DFT results

compound	symmetry	system	theory	remark	surface energy [J/m²]
trigonal Mg4Rh2Ag3 (10-10) surface	P-3m1, no. 164	7.7 Å thick layer	r2SCAN+rVV10	doubtful: it includes the strain energy of another functional's geometry	1.7
monoclinic PdAuBi4 (010) surface	P2_1/c, no. 14	13.6 Å thick layer	r2SCAN+SOC	doubtful: it includes the strain energy of another functional's geometry	0.4
rhombohedral Nb6Ni7 (10-11) surface	R-3m, no. 166	8.2 Å thick layer	HSE	doubtful: it includes the strain energy of another functional's geometry	2.7
orthorhombic LaNi2Zn5 (010) surface	Immm, no. 71	10.8 Å thick layer	r²SCAN	-	1.3
tetragonal La5Se4S (100) surface	I4/mmm, no. 139	8.5 Å thick layer	HISS	doubtful: it includes the strain energy of another functional's geometry	1.0
La2AgSi2	C2/m	(010) surface, 6.6 Å film	GGA-PBEsol	-	1.3
trigonal BaSbAsO6 (11-20) surface	P312, no. 149	10.3 Å thick layer	BEEF-vdW	doubtful: it includes the strain energy of another functional's geometry	0.8
tetragonal YZrBi (100) surface	I4/mmm, no. 139	8.5 Å thick layer	mBEEF	doubtful: it includes the strain energy of another functional's geometry	1.3